r2SCAN + spin-orbit coupling run on Ga4GeSe7 [Pc] finished: magnitude of the valence-band spin splitting = 10 meV, linear spin-splitting coefficient for holes = 0.26 eV Å, spin splitting Δ_CB = 0.00 meV, conduction band spin splitting parameter α_c = 0.13 eV Å
r2SCAN run on TaVC [P3m1] (remark: metallic, and in good metals electrons carry most of the heat) finished: K/G = 1.99, v_l = 6.18 km s⁻¹, transverse speed of sound = 3.39 km s⁻¹, average acoustic velocity = 3.78 km s⁻¹, Debye temperature θ_D = 487 K, κ_ph,min = 1.4 W m⁻¹ K⁻¹
r2SCAN run on CrPt5 [Cmmm] finished: volume = 15.0 A^3/atom
r2SCAN run on NiB4 [R-3m] finished: E_f = -0.03 eV/atom